Simulation summary

formula  space group  theory  computed band-gap energy [eV]
CH₆N₃O₄Re  P-1, no. 2  LDA  3.34